crystal; theory; remark; activation barrier from reactants adsorbed at infinite separation [eV]
the reaction AlH(CH3)2Cl* + CoCl* → Al(CH3)2Cl* + CoHCl* on Al/Co-terminated CoAl(110); optB88-vdW//rev-vdW-DF2; "the same calculation in rev-vdW-DF2 missed its lab check; the program warned about an electronic state; the path may rise further; only an estimate, as no saddle converged"; 0.75
reaction of adsorbed RhCl(CO)2 with adsorbed AlH2 to form adsorbed Rh(CO)2 and AlH2Cl on Rh(111); r²SCAN+rVV10//rev-vdW-DF2; "the same calculation in rev-vdW-DF2 missed its lab check; a bond is so stretched that an adsorbate may be little more than its pieces; the barrier may be far too high, as the path may not begin at the reactant's lowest pose; only an estimate, as no saddle converged; the slab's lower magnetic state isn't used; further bonds break past the saddle"; 0.60